DFT results

Nb3WMo2 [Cm], (010) surface, 4.8 Å film
functional: BEEF-vdW
density of states N(E) averaged over approximately EF ± 0.2 eV: 1.062 states/eV per atom

La3NiSn [P63/mmc]
functional: PBEsol
density of states N(E) averaged over approximately EF ± 0.2 eV: 1.085 states/eV per atom